First-principles data

Hf3Pd4Si4 (space group Immm), on the lattice of Nb3Pd4Si4 / PBEsol (remark: doubtful: the average over energy may be far from the value at the Fermi level itself, and can even change the other way) / electronic density of states near the Fermi level (within about 0.4 eV): 0.324 states/eV per atom
orthorhombic CrIn$_{2}$Se$_{2}$S$_{2}$ (space group Imma), NM calculation / r2SCAN / electronic density of states near the Fermi level (within about 0.4 eV): 0.809 states/eV per atom / energy difference ΔE relative to the ferromagnetically initialised solution: 1894 meV per Cr atom